Cu2CdSnSe3Te (P1, No. 1) by HSE12s => theoretical widest DOS gap near the Fermi level E_F 0.859 eV, theoretical E_gap (HOMO-LUMO) 0.859 eV
Ga2PBi(110) surface (I-42d, No. 122), 10.4 Å thick film by PET-MAD-S 1.6 (machine-learned potential) => surface energy σ 0.52 J m-2
CaY3Zr2N6 (C2/m, No. 12) by DFT (LDA) => density of states N(E) averaged over approximately E_F ± 0.4 eV 0.144 states/eV per atom
HfGe2 (C2/c, No. 15), Sn-on-Ge substitution (8-fold site), 1 out of 20 by hybrid DFT (HSE06) => density of states N(E) averaged over approximately E_F ± 0.4 eV 0.237 states/eV per atom